| Compound | Space group | System | Functional | Formation energy before geometry optimization [eV] | Change in net magnetisation [μB] |
|---|---|---|---|---|---|
| C$_{10}$H$_{14}$Cl$_4$CoN$_4$ | C2/c | neutral N vacancy defect, 8f site at (0.17, 0.38, 0.96), N-rich conditions | r2SCAN+rVV10 | 8.43 | -1 |